Calculated properties

compound	system	theory	remark	result
amorphous InGaZnO₄ cooled from the melt at 3 K/ps	24 Ga atoms, defect-free, melt-quenched sample 2	DFT (r2SCAN)	such values missed their lab check; a learned potential made the glass	mean abs(C_Q) of Ga-71 over all sites 17.6 MHz; magnitude of the ⁷¹Ga quadrupole coupling constant C_Q averaged over the 21 atoms with 4 O nearest neighbors 17.2 MHz; magnitude of the ⁷¹Ga quadrupole coupling constant C_Q averaged over the 3 atoms with 5 O nearest neighbors 20.1 MHz
gaseous tetrakis(trifluorophosphine)platinum (Pt(PF3)4)	Pt atom (bonded to 4 P), isolated molecule	PBEsol ΔSCF on r2SCAN+rVV10 geometries	its lab check passed, but lacked some of these elements; its calibration, in a metal, may not carry over; less sure for a transition metal in a compound	vacuum-referenced Pt 4f7/2 core-level binding energy calibrated against one experimental peak 80.27 eV
gaseous AlMe2(vinyl)	name: dimethyl(vinyl)aluminium	CCSD(T)//ωB97X-D3(BJ)	not checked against measurements; the ion is at best metastable	adiabatic electron affinity 0.07 eV; vertical detachment energy (VDE) of the anion 0.73 eV
aqueous-phase reaction of HF₂⁻ with Si(SiH₃)(OH)F-SiH₃ (Si cluster model) that breaks the Si-Si bond	associative pathway, 3 additional explicit waters, etchant concentration 1 mol/L	PBE0-D3(BJ)/SMD//B3LYP-D4	this method missed its lab check; the change with temperature is unreliable	log10 of the reaction rate per bond in 1/s from the Eyring equation at 80 °C with 1 M etchant 3.1
the gas-phase dissociative ionization e⁻ + As(iPr)Cl2 → AsCl2⁺ + iPr + 2 e⁻	-	CCSD(T)//ωB97X-D3(BJ)	not checked against measurements	0 K thermochemical limit for the reaction 11.18 eV
reaction GaCl(AsH₃)(g) + e⁻ → GaCl⁻(g) + AsH₃⁺(g) + e⁻	-	r2SCAN-D4//ωB97X-D3(BJ)	not checked against measurements	0 K thermochemical limit for the reaction 9.51 eV
V_O near the a-HfO₂/a-InGaZn₄O₇ interface	6.7 Å into the amorphous InGaZn4O7 from interface 1, total charge +2, reaction: H in the O vacancy + H on a nearby anion → the vacancy + H2	r2SCAN + harmonic transition-state theory	one path at one site in one model; an end point may not be fully relaxed; may include a change elsewhere in the stack; only H's modes are counted, with one too many at the saddle; no tunnelling; not checked against measurements	reverse H/D kinetic isotope effect at 125 °C 1.5; reverse H/D kinetic isotope effect at 400 °C 1.4
wurtzite GaN with Sc on 16.7% of the cation sites, with the dopants filling whole columns along c	stress-free, Ga40Sc8N48 cell, lowest unconstrained path found for polarization reversal in 48 formula units	r2SCAN+rVV10	-	transition-state cell volume normalized per cation site 24.03 Å^3; ratio of lattice constants c/a at the transition state 1.613; theoretical band gap Eg (at the transition state) 2.44 eV